DFT results

With r2SCAN+rVV10, we obtain for the reaction H* + H* → H2(g) (recombinative desorption) at the two atoms of one dimer (Ge-H and Ge-H) on H/Ge(001)-(2×1) with ε∥ = −3.0% (2.41 nm² cell) a zero-point correction to the activation barrier of -0.12 eV and a zero-point correction to the reaction energy (to the separated products) of -0.13 eV.
Calculations on the etch step (*Si)SiH(OH)2 + H2O(g) → *SiH + SiH(OH)3(g) (H2O breaking the last Si-Si back bond) on mono-H-terminated Si(111), one H per top-layer Si (1.15 nm² cell) with r2SCAN+rVV10 yield a zero-point correction to the activation barrier (from the adsorbed state) of -0.03 eV, a zero-point correction to the transition-state energy (relative to the separated reactants) of 0.07 eV, a zero-point correction to the adsorption energy before reaction of 0.1 eV and a zero-point correction to the reaction energy (from the separated reactants to the separated products) of -0.01 eV.
With r2SCAN+rVV10, we obtain for the reaction O-AlMeCl* + H2O + H2O → O-AlCl(OH)* + CH4 + H2O (co-reactant's ligand exchange; following O-H* + AlMe2Cl → O-AlMeCl* + CH4; the grafted Al is bonded to one O and one OH of the surface) on α-cristobalite SiO2(101) with 4.9 single silanols per nm² (1.63 nm² cell) a zero-point correction to the activation barrier (from the adsorbed state) of -0.09 eV, a zero-point correction to the transition-state energy (relative to the separated reactants) of 0.11 eV, a zero-point correction to the co-adsorption energy of both molecules before reaction of 0.21 eV and a zero-point correction to the reaction energy (from the separated reactants to the separated products) of 0.05 eV.
With r2SCAN+rVV10, we obtain for the reaction BH3(g) → BH2* + H* (dissociative adsorption) at the two atoms of one dimer (bare Ge and bare Ge) on clean Si₀.₅Ge₀.₅(001)-(2×1) strained to Si (−2.0%) (2.36 nm² cell) (remark: one random arrangement of the alloy) a zero-point correction to the activation barrier (from the adsorbed state) of -0.05 eV, a zero-point correction to the transition-state energy (relative to the separated reactants) of 0.04 eV, a zero-point correction to the adsorption energy before reaction of 0.09 eV and a zero-point correction to the reaction energy (from the separated reactants to the product) of 0.06 eV.
Calculations on the reaction N-H* + Si2Cl6 → N-Si(SiCl3)Cl2* + HCl (first ligand exchange; SiCl3 = trichlorosilyl) on β-Si₃N₄(0001) substrate with reactive-site densities of 6.0 NH₂/nm² and 6.0 NH/nm² (1.50 nm² cell) with r2SCAN+rVV10 yield a zero-point correction to the activation barrier (from the adsorbed state) of -0.14 eV, a zero-point correction to the transition-state energy (relative to the separated reactants) of -0.10 eV and a zero-point correction to the adsorption energy before reaction of 0.04 eV.
Calculations on the reaction Al(CH3)3(g) → Al(CH3)2* + CH3* (dissociative adsorption) at two neighbouring atoms of a step's edge (bare C and bare C) on 4H-SiC(0001) with bilayer-height steps and H termination away from the reaction site (2.62 nm² cell) with r2SCAN+rVV10 (remark: its electronic state is in doubt) yield a zero-point correction to the activation barrier (from the adsorbed state) of -0.03 eV and a zero-point correction to the transition-state energy (relative to the separated reactants) of -0.02 eV.
With r2SCAN+rVV10, we obtain for the reaction O-SiH2(NEt2)* + H2O → O-SiH2(OH)* + HNEt2 (co-reactant's ligand exchange; following O-H* + SiH2(NEt2)2 → O-SiH2(NEt2)* + HNEt2; the grafted Si is bonded to one O of the surface) on amorphous InGaZnO4 with 6.9 OH per nm² (1.16 nm² cell) (remark: one patch of a glass that a learned potential made) a zero-point correction to the activation barrier (from the adsorbed state) of 0.05 eV, a zero-point correction to the transition-state energy (relative to the separated reactants) of 0.17 eV, a zero-point correction to the adsorption energy before reaction of 0.11 eV and a zero-point correction to the reaction energy (from the separated reactants to the separated products) of 0.09 eV.
Calculations on the etch step *Mo + *OH + HF(g) → *Mo-F + H2O(g) (HF turning OH into H2O; once the site has reacted with 1 HF) on Mo(110), with half a layer of O in threefold hollows (2×1) (1.12 nm² cell) with r2SCAN+rVV10 yield a zero-point correction to the activation barrier (from the adsorbed state) of -0.02 eV, a zero-point correction to the transition-state energy (relative to the separated reactants) of 0.07 eV, a zero-point correction to the adsorption energy before reaction of 0.09 eV and a zero-point correction to the reaction energy (from the separated reactants to the separated products) of 0.00 eV.
Calculations on the reaction ZrCl4 → ZrCl3* + Cl* (dissociative adsorption) on m-HfO₂(1̄11) (clean) (1.31 nm² cell) with r2SCAN+rVV10 yield a zero-point correction to the activation barrier (from the adsorbed state) of -0.01 eV, a zero-point correction to the transition-state energy (relative to the separated reactants) of 0.04 eV, a zero-point correction to the adsorption energy before reaction of 0.04 eV and a zero-point correction to the reaction energy (from the separated reactants to the product) of 0.04 eV.
Calculations on the reaction AlCl3(g) → AlCl2* + Cl* (dissociative adsorption; AlCl2 goes to the N rest atom and Cl to the Ga adatom) at an adatom and the nearest rest atom (bare Ga and bare N) on clean GaN(000-1)-2×2 with Ga adatoms (1.05 nm² cell) with r2SCAN+rVV10 yield a zero-point correction to the activation barrier (from the adsorbed state) of -0.01 eV, a zero-point correction to the transition-state energy (relative to the separated reactants) of 0.02 eV, a zero-point correction to the adsorption energy before reaction of 0.03 eV and a zero-point correction to the reaction energy (from the separated reactants to the product) of 0.03 eV.
Calculations on the etch step (*NH)2(*O)SiF + HF(g) → (*NH)(*O)SiF2 + *NH2 (HF breaking the Si-N back bond) on a-Si₂N₂O with coverages of 1.7 nm⁻² for NH₂, 3.4 nm⁻² for OH and 3.4 nm⁻² for NH (at the Si that starts bonded to F at 1.59, O at 1.64, N at 1.69 and N at 1.71 Å, whose 1.71 Å bond breaks, 1.18 nm² cell) with r2SCAN+rVV10 (remark: one patch of a glass that a learned potential made; one site of one small amorphous model; the surface is metastable, as it has a lower form) yield a zero-point correction to the activation barrier (from the adsorbed state) of -0.01 eV, a zero-point correction to the transition-state energy (relative to the separated reactants) of 0.06 eV and a zero-point correction to the adsorption energy before reaction of 0.08 eV.
Calculations on the ligand transfer F* + AlCl(CH3)2 → Cl* + AlF(CH3)2, which hands Cl to a top Al atom (originally bonded to 5 F) on amorphous AlF₃ (1.39 nm² cell) with r2SCAN+rVV10 (remark: one site of one small amorphous model) yield a zero-point correction to the activation barrier (from the adsorbed state) of -0.02 eV, a zero-point correction to the transition-state energy (relative to the separated reactants) of 0.03 eV, a zero-point correction to the adsorption energy before reaction of 0.05 eV and a zero-point correction to the reaction energy (from the separated reactants to the separated products) of -0.01 eV.
Calculations on the etch step CCl4(g) → CCl3 (near the surface, with no covalent bond to it) + Cl (on 1 Al), where the CCl3 is held as a cation (CCl4 breaking its C-Cl bond) on pristine α-Al₂O₃(0001) (1.37 nm² cell) with r2SCAN+rVV10 yield a zero-point correction to the activation barrier (from the adsorbed state) of 0.00 eV, a zero-point correction to the transition-state energy (relative to the separated reactants) of 0.02 eV and a zero-point correction to the adsorption energy before reaction of 0.02 eV.